Computed values

Crystal  Space group  Functional  Remark  ΔE_mix vs. P6/mmm Hf4Tl3 and P6/mmm Hf4Sn3 [meV/atom]
orthorhombic Hf4Tl2Sn  Cmmm, no. 65  LDA  doubtful: it includes the strain energy of another functional's geometry  -15.09